DFT results

formula, symmetry, system, method, remark, most positive stable charge [e]
GeSi3, P-4m2, "Ge-site I (I(Ge)), alloy with an ordered atomic arrangement", r²SCAN with HSE06 band edges, a charge may not be stable; this method missed its lab check, 2